First-principles data

According to r2SCAN+D3(BJ), C38H22 (P21/c) (remark: without LO-TO splitting) has a highest-frequency Γ mode without LO–TO splitting of 3210 cm-1.